Calculated properties

## TiNiZn2 in P4/mmm, No. 123
SevenNet-0 (machine-learned potential) results
remark: doubtful: it relaxed to a cell whose proportions differ from the given one's by over 8%
ΔEf: -0.26 eV per atom

## CoRu2NiSi4 in Pm, No. 6
MACE-MPA-0 (machine-learned potential) results
wavenumber of the lowest-lying optical phonon at the Brillouin zone centre (negative if imaginary): 117.2 1/cm